Formula, Space group, Theory, Result
triclinic C21H18O7, P1, r²SCAN+rVV10, slope of Eg versus pressure -54.5 meV/GPa; calculated band-gap deformation potential dE_g/d ln V 0.63 eV; calculated derivative of the smallest direct gap with respect to ln V 0.66 eV; bulk modulus of elasticity 11.5 GPa
Ba2Al2O5, Imma, r2SCAN, slope of Eg versus pressure 8.8 meV/GPa; calculated band-gap deformation potential dE_g/d ln V -1.12 eV; calculated derivative of the smallest direct gap with respect to ln V -1.12 eV; bulk modulus of elasticity 128 GPa
orthorhombic BaPdO2, Cmcm, r2SCAN, slope of Eg versus pressure -57.0 meV/GPa; calculated band-gap deformation potential dE_g/d ln V 3.94 eV; bulk modulus of elasticity 69.1 GPa
orthorhombic Sr3MoN4, Pbca, r2SCAN, slope of Eg versus pressure 20.6 meV/GPa; calculated band-gap deformation potential dE_g/d ln V -1.38 eV; calculated derivative of the smallest direct gap with respect to ln V -1.37 eV; bulk modulus of elasticity 66.9 GPa
FeSn3Te, Pm-3m, r²SCAN+rVV10, slope of Eg versus pressure -33.1 meV/GPa; calculated band-gap deformation potential dE_g/d ln V 2.62 eV; calculated derivative of the smallest direct gap with respect to ln V -0.61 eV; bulk modulus of elasticity 79.2 GPa
C9H8MnO6, P21, r²SCAN+rVV10, "slope of Eg versus pressure -125 meV/GPa; calculated band-gap deformation potential dE_g/d ln V 2.33 eV; calculated derivative of the smallest direct gap with respect to ln V 2.37 eV; normalized volume derivative of the magnetic moment, (V/M)(dM/dV) 0.00; bulk modulus of elasticity 18.6 GPa"
trigonal Ba3In2WO9, P-3m1, r2SCAN, slope of Eg versus pressure -13.6 meV/GPa; calculated band-gap deformation potential dE_g/d ln V 1.93 eV; calculated derivative of the smallest direct gap with respect to ln V 1.91 eV; bulk modulus of elasticity 142 GPa
triclinic C8H8EuNO9, P-1, r²SCAN+rVV10, "slope of Eg versus pressure 37.5 meV/GPa; calculated band-gap deformation potential dE_g/d ln V -0.90 eV; calculated derivative of the smallest direct gap with respect to ln V -1.09 eV; normalized volume derivative of the magnetic moment, (V/M)(dM/dV) 0.12; bulk modulus of elasticity 24.1 GPa"